Simulation summary

r2SCAN+rVV10 gives Si2Cl6 on the fluorinated (001) surface of monoclinic HfO2 carrying 7.6 bridging F atoms per nm² (intact molecule, surface coverage 0.95 nm^-2) (remark: not checked against measurements; partly dissociated, with a bond stretched by over 18%; one of several forms of this termination; the surface is metastable, as it has a lower form) an electronic adsorption energy ΔE_ads, exothermic negative of -2.06 eV.

RPBE-D3//r2SCAN+rVV10 gives MoCl5 on amorphous SiO2 with fluorine at 4.1 per nm² (intact molecule, surface coverage 0.69 nm^-2) (remark: not checked against measurements; one small patch, and a learned potential made the glass; the surface is metastable, as it has a lower form) an electronic adsorption energy ΔE_ads, exothermic negative of -0.57 eV.

RPBE//rev-vdW-DF2 gives SiCl3F on the Mo/Si-terminated (110) surface of tetragonal MoSi2 (remark: the same calculation in rev-vdW-DF2 missed its lab check) an adsorbate binding energy (negative = attractive) of -0.39 eV and a formation energy w.r.t. HF(g) + SiH4(g) + HCl(g) + H2(g) of -3.60 eV.

vdW-DF2 gives Sn(NMe2)4 adsorbed on TiN(111), with a full layer of O in the places of the next N (intact molecule, surface coverage 1.08 nm^-2) (remark: not checked against measurements; an idealized termination; a bond of the surface opens) an electronic adsorption energy ΔE_ads, exothermic negative of -2.09 eV.